[HSE] Na3Ta2NbN6 [C2/m]: theoretical direct band gap = 2.43 eV, theoretical band gap with SOC = 2.05 eV, theoretical lowest direct energy gap with spin–orbit effects = 2.43 eV
[r2SCAN+rVV10] Na3Ac3US8 [R-3m]: theoretical direct band gap = 0.74 eV, theoretical band gap with SOC = 0.76 eV
[HSE] C14H8N6O4Pb [P2_12_12]: theoretical direct band gap = 3.00 eV, theoretical band gap with SOC = 2.89 eV, theoretical lowest direct energy gap with spin–orbit effects = 2.89 eV
[HSE] Fr2UBr6 [Fm-3m]: theoretical direct band gap = 3.16 eV
[HSE] Na5ClF4 [C2/m]: theoretical direct band gap = 6.07 eV, theoretical band gap with SOC = 6.07 eV
[HSE] K3Y2PuO6 [C2/m]: theoretical direct band gap = 2.85 eV
[HSE] C2H12F6N2O6P2U2 [P-1]: theoretical direct band gap = 3.38 eV
[r2SCAN+U] GdY3Fe4O12 [Pm]: theoretical direct band gap = 2.68 eV